Calculations on gaseous CF3CO (name: trifluoroacetyl radical) with ωB97X-D3(BJ) yield a distance between bonded carbon and fluorine atoms of 1.332 Å, a R_C–C of 1.568 Å and a distance between bonded carbon and oxygen atoms of 1.167 Å. Calculations on a Zn atom (bonded to 4 O; 3.30 Å from the defect) at interstitial H (charge -1; as H on metal; nearest metals Ga at 1.6 Å, Zn at 2.1 Å, Zn at 3.0 Å, In at 3.2 Å and Zn at 3.3 Å) in amorphous indium gallium zinc oxide with an atomic ratio of In:Ga:Zn = 1:1:2 with LAK on r2SCAN geometries (remark: such values missed their lab check; a learned potential made the glass; usually not the lowest form at this charge; includes a lasting rearrangement of the glass) yield a nuclear quadrupole coupling constant C_Q of ⁶⁷Zn of 13.2 MHz. Calculations on AlMe2Cl adsorbed on amorphous Si3N4 with 4.3 F and 4.3 NH per nm² (coverage 0.86 per nm², intact) with RPBE-D3//r2SCAN+rVV10 (remark: not checked against measurements; one small patch, and a learned potential made the glass; the surface is metastable, as it has a lower form) yield an adsorption energy relative to half a free dimethylaluminium chloride molecule, [AlMe2Cl]2 of -0.57 eV. Calculations on the oxidation of the Si–Ge bond in the SiGe cluster model SiHF2-GeH3 by H2O2 in aqueous solution (stepwise oxidative pathway, 1 M etchant, 3 added explicit waters) with r2SCAN-D4/SMD//B3LYP-D4 (remark: this method missed its lab check; the change with temperature is unreliable; ωB97M-V's barriers for Ge and SiGe are far above those from measured etch rates) yield a lg(k/s⁻¹) per bond from Eyring theory at 80 °C and c(etchant) = 1 mol/L of 7.9. With ωB97X-D3(BJ), we obtain for gaseous BCl2(NMe3) (name: dichloro(trimethylamine)boron) a boron–chlorine distance (centre to ligand) of 1.816 Å, a distance between the boron and nitrogen atoms of 1.620 Å, a θ(Cl–B–Cl) of 114 degrees and a θ_Cl-B-N of 111 degrees. Calculations on interstitial H in non-crystalline In-Ga oxide of metal ratio In:Ga = 2:1 (180-atom supercell, sample 3) with HSE06 (relaxed in HSE06) + transition-state theory with r2SCAN prefactors (remark: a learned potential made the glass; the activation energy is too high, to judge by measurements) yield an activation energy E_a for diffusion of the defect with charge +1 between 100 and 400 °C of 1.45 eV and a base-10 logarithm of the diffusivity prefactor D_0 in cm²/s in the +1 charge state, 100–400 °C of -0.9. Calculations on the sulfur–vacancy pair moving on the oxygen sublattice in monoclinic hafnium dioxide in #14 (path: the lowest for long-range travel within one plane, charge 0) with r2SCAN (remark: a rival form or path lies close; a doubtful electronic state; it may have changed its form; not checked against measurements) yield a migration barrier at a hydrostatic volumetric strain of -1.5% of 3.031 eV, a migration barrier E_m (ε_biaxial = -2%, (001) plane) of 3.020 eV and a migration barrier E_m, uniaxially stressed along [100] to -1% strain of 3.016 eV. With HSE06 (relaxed in HSE06), we obtain for interstitial O in non-crystalline In-Zn oxide of metal ratio In:Zn = 1:5 (at a site where it rests at charge 0 as a peroxide ion, with O bonded to In at 2.19 Å, Zn at 2.32 Å, and O bonded to Zn at 1.99 Å, Zn at 2.02 Å, In at 2.34 Å, Fermi level at the conduction band minimum, against ½O2) (remark: a learned potential made the glass; not checked against measurements, and a related check on crystals missed; one site in one model; includes a lasting rearrangement of the glass) a defect formation energy, q = 0 of 0.75 eV. Calculations on an O atom (bonded to 3 Ga; 2.19 Å from the defect) at interstitial H (charge -1; as a hydroxyl; nearest metals Ga at 2.3 Å, Zn at 2.8 Å, Ga at 3.0 Å, Ga at 3.1 Å and Ga at 3.1 Å) in amorphous gallium-zinc oxide (5:1 Ga:Zn) with r2SCAN (remark: such values missed their lab check; a learned potential made the glass; metals trap two of the electrons, and in HSE06 such forms are almost never as stable as charge +1) yield a C_Q(¹⁷O) of 3.94 MHz and a η (EFG) of 0.59. Calculations on an O atom (bonded to 2 Ga and 2 Zn; 3.95 Å from the defect) at an O vacancy holding two H (charge 0; as two H on metals; the missing O was bonded to 1 In, 1 Ga and 2 Zn; nearest metals Zn at 1.7 Å, Ga at 1.9 Å, Zn at 2.3 Å, In at 2.4 Å and Zn at 3.5 Å) in amorphous indium gallium zinc oxide with an atomic ratio of In:Ga:Zn = 1:3:2 with HSE06 on r2SCAN geometries (remark: such values missed their lab check; a learned potential made the glass) yield a C_Q(¹⁷O) of 1.24 MHz. With r2SCAN, we obtain for a chlorine-for-arsenic substitution in InAs (indium(III) arsenide) (q = +2) a separation between the chlorine atom and each of its 4 nearest indium atoms of 2.94 Å. With HSE06 on r2SCAN geometries, we obtain for a Ga atom (bonded to 4 O; 3.77 Å from the defect) at an O vacancy holding two H (charge 0; as two H on metals; the missing O was bonded to 2 Ga and 1 Zn; nearest metals Ga at 1.7 Å, Ga at 1.9 Å, Zn at 3.4 Å, In at 3.9 Å and Ga at 4.1 Å) in amorphous InGaZnO4 of low density (5.24 g/cm³) (remark: such values missed their lab check; a learned potential made the glass) a ⁷¹Ga quadrupole coupling constant (C_Q) of 15.6 MHz. Calculations on gaseous Ca(OH)⁺ (singlet, cation of: hydroxocalcium) with ωB97X-D3(BJ) yield a zero point energy (ZPE) of 0.352 eV. With PBEsol, we obtain for the P42/nmc tetragonal modification of ZrO2 (coherent with the (101) plane of the polar phase at +3% biaxial strain, in its own most stable orientation) (remark: the same calculation in r2SCAN+rVV10 missed its lab check; the tetragonal cell is distorted, and is tetragonal only on average) a tr(ε^S)/3 (static, relative) of 29.4, a clamped out-of-plane static dielectric constant, with the fourfold axis tilted about 45° from the normal of 25.9, a smallest principal value of ε_r^S (static) of 20.3, an intermediate principal static dielectric constant (strain-clamped) of 32.5 and a greatest principal value of the static relative permittivity tensor at zero strain change of 35.3. With ωB97X-D3(BJ), we obtain for the gas-phase oxidative addition Rh(MeCp) + HI → RhH(MeCp)I a Δ_rS(298 K, 1 bar) of -155.4 J/(mol K) and a ΣZPE(products) − ΣZPE(reactants) of 12.6 kJ mol⁻¹. Calculations on a substitutional tellurium impurity paired with the nitrogen interstitial in Si (silicon) (charge +1, atom: N with 3 Si at 1.71 to 1.76 Å, part of the defect) with PBEsol ΔSCF on r2SCAN geometries (remark: such values missed their lab check; one k-point can split like atoms by about 0.3 eV) yield a N 1s binding energy minus that of nitrogen substituting for silicon in charge state -1 of -0.13 eV.